Computed values

r2SCAN+rVV10 gives P42/nmc tetragonal Hf0.5Zr0.5O2, Lu on 18.8% of cation sites, compensating O vacancies on 4.69% of O sites (stress-free, one quasi-random Hf13Zr13Lu6O61 cell) (remark: nearer to cubic than to tetragonal) a crystallographic density of 8.599 g/cc and an effective frequency of the polar phonons of 244 cm^-1. HSE06 (partly with r2SCAN force constants) + T-matrix and Boltzmann transport gives substitutional magnesium on the gallium site (Mg_Ga) in hexagonal gallium nitride (charge -1, no free-carrier scattering, 1e20 defects/cm³, averaged over directions) (remark: the same calculation in r2SCAN missed its lab check on dopants that give free carriers; the defect's scattering is probably a little low) a phononic thermal conductivity kph at 200 K of 268 W/(m·K), a phononic thermal conductivity kph at 400 K of 125 W/(m·K) and a phononic thermal conductivity kph at 600 K of 83.0 W/(m·K). rev-vdW-DF2 gives the band of the antisymmetric C-H stretch of CH3 bonded to N (the highest in wavenumber of 3 such; one mode per cell) at the reacting site after the step O-H* + Mo(NtBu)2(NMe2)2 → O-Mo(NtBu)2(NMe2)* + HNMe2 on alpha-cristobalite SiO2 (101) surface carrying 4.9 × 10¹⁴ single silanols/cm² (1.6 nm² cell) (remark: the product may have lower forms) a mean internuclear distance r of the bonds taking part in the stretch of 1.098 Å. HSE06 on r2SCAN geometries gives an H atom (neighbours In at 1.96 Å (which has 5 O), In at 2.03 Å (5 O); nearest O at 2.72 and 2.75 Å) at interstitial H (charge -1; as H on metal; nearest metals In at 2.0 Å, In at 2.0 Å, In at 2.8 Å, In at 2.9 Å and In at 3.0 Å) in amorphous 3:1:1 indium-gallium-zinc oxide (remark: such values missed their lab check, which had only other elements; a learned potential made the glass; usually not the lowest form at this charge; includes a lasting rearrangement of the glass) a ²H quadrupole coupling constant C_Q of 0.049 MHz and an EFG asymmetry parameter η of 0.13. rev-vdW-DF2//r2SCAN+rVV10 predicts that the reaction [C6H13S]* + MoCl5 → Cl* + [C6H13S]MoCl4 at a full inhibitor layer of hexanethiol (bound by HexSH + OH* → C6H13S* + H2O; 4.5 per nm²), less one molecule per cell, on amorphous Al2O3 with 7.2 OH per 100 Å² of surface (1.11 nm² cell) (remark: not checked against measurements; a higher saddle may lie on the way; from a constrained structure, not a true saddle; one patch of a glass that a learned potential made; the products lie above the transition state; the slab has a lower form; the top may be a constrained point on the way into the layer) has an apparent activation energy relative to the separated reactants of -0.60 eV. DFT-r2SCAN predicts that complex of one oxygen vacancy and 2 hydrogen atoms near the a-HfO2/a-InGaZn4O7 interface (2.7 Å into the amorphous InGaZn4O7 from interface 1) (remark: one site in one model; the passivant doesn't stay bonded at the defect; this method missed its lab check) has an O–H interatomic distance, q = +4 of 1.001 Å, an ωe of the O-H stretch, charge state +4 of 3037 cm^-1, an anharmonic ν̃(O–H) stretch, charge state +4 of 2628 cm^-1, a harmonic ν̃(O–D) for defect charge +4 of 2211 cm^-1 and an anharmonic O–D stretching-mode wavenumber (q = +4) of 2002 cm^-1. PBEsol on rescaled r2SCAN geometries predicts that a free-standing 0.63 nm thick (110) film of RhAl (Pm-3m) (3 atomic layers, with 8 O atoms/nm² adsorbed in an ordered layer on the top face) (remark: this method missed its lab check on elements' work functions) has a mean work function φ (upper and lower surfaces) of 5.39 eV. PBE0-D3(BJ) predicts that gaseous [In(SH)3]2 has a d_min(In-S), central atom to ligand of 2.390 Å, a longest In-S bond length, centre to ligand of 2.600 Å, a q_IAO of the central In of 0.67 e, a QTAIM charge on the central In of 1.33 e and a central atom–central atom distance of 3.507 Å. scalar-relativistic r2SCAN predicts that an isolated pair of neutral S and Cd atoms (lowest electronic state found, relative to the separate atoms) (remark: not checked against measurements) has an interaction energy at a separation of 2 Å of -0.684 eV and an interaction energy at a separation of 2.2 Å of -1.218 eV. B2GP-PLYP-D3(BJ)//ωB97X-D3(BJ) predicts that the electron-induced dipolar dissociation of gaseous MoH2F2 into H⁻ and MoHF2⁺ (remark: not checked against measurements; a ground state's spin is unsure) has a minimum energy thermochemically required for the reaction at 0 K of 10.99 eV. DFT-r2SCAN gives Mg5Tl2 (Ibam) (axes c < a < b) a lattice parameter a of 7.295 Å, a b-axis lattice constant of 14.104 Å and a c-axis length of 6.243 Å. CCSD(T)//PBE0-D3(BJ) gives the gas-phase reaction TiCl3 → TiCl2 + Cl a ΔH_diss(298 K) of the bond of 437.7 kJ mol⁻¹.